Simulation summary

Q: What does r2SCAN with the coupling to phonons give for tetragonal Ti$_2$Mo$_2$In in I4/mmm?
A: The linear specific heat coefficient at the r2SCAN level is 11.47 mJ/(mol K²).

Task: estimate the G0W0@r2SCAN, with the vacuum from r2SCAN result for the orthorhombic YTa$_2$NbO$_6$ (001) surface in Cmcm.
Answer: E$_{vac}$ − E$_{VBM}$ at the G0W0 level 3.35 eV and EA (G0W0) 1.14 eV

Task: estimate the r2SCAN+U result for brannerite-type CdV2O6 in C2/m.
Answer: elastic shear modulus 45.6 GPa

Task: estimate the a learned potential, at 300 K with vibrations, on a structure that the potential relaxed and DFT didn't result for cubic MgCu$_4$Sn in F-43m.
Answer: volume at 300 K from a machine-learned potential including vibrational effects 14.53 Å³/atom

Task: estimate the vdW-DF-cx result for monoclinic SbOF in P2$_1$/c.
Answer: E$_{form}$ -1.81 eV per atom

Task: estimate the r2SCAN result for hexagonal Mg$_6$GaGe$_2$ in P-62m.
Answer: bulk modulus 56 GPa

Task: estimate the optB86b-vdW result for r-BN.
Answer: E$_{form}$ -1.35 eV per atom
In experiments on it, the formation enthalpy is -247.6 kJ/mol (r-BN (rhombohedral), 298 K, derived from measured w-BN to r-BN transformation enthalpy, transformation enthalpy calorimetry).

Task: estimate the r2SCAN+rVV10 result for tetragonal SnSbTe in P4/nmm.
Answer: mean atomic volume 30.2 Å³/atom